First-principles data

We ran r²SCAN+rVV10 on a single Mo adatom on Pt(111) with a quarter monolayer of S (remark: it has partly or wholly broken a bond of the surface; the program warned about an electronic state; the added element's arrangement is assumed) and found that its distance to the nearest S atom (at the easiest hop's saddle) is 2.13 Å, its height above the clean surface's outermost atom (at the easiest hop's saddle) is 0.19 Å, its Bader charge (at the easiest hop's saddle) is 1.30 e and its magnitude of its Hirshfeld spin moment (at the easiest hop's saddle) is 0.00 μB.
We ran r²SCAN+rVV10 on an isolated Nb atom adsorbed on the basal plane of single-layer 1T-ZrS$_{2}$ and found that its distance to the nearest S atom (at its lowest site) is 2.36 Å, its height above the clean surface's outermost atom (at its lowest site) is 0.85 Å, its Bader charge (at its lowest site) is 1.10 e and its magnitude of its Hirshfeld spin moment (at its lowest site) is 0.57 μB.
When an isolated Hf atom adsorbed on the basal plane of single-layer 1T-HfS$_{2}$ is calculated with r²SCAN+rVV10 (remark: may depend on the cell and k-mesh), the distance to the nearest S atom (at its lowest site) is 2.39 Å, the height above the clean surface's outermost atom (at its lowest site) is 0.97 Å, the Bader charge (at its lowest site) is 1.49 e and the magnitude of its Hirshfeld spin moment (at its lowest site) is 0.89 μB.